compound & symmetry & theory & highest polar longitudinal optical phonon frequency [1/cm] \\
\hline
LaMnGaO5 & No. 55 & r2SCAN+U and HSE06 & 722 \\
double perovskite lanthanum cobalt manganite & No. 14 & r2SCAN+U and PBEsol+U & 636 \\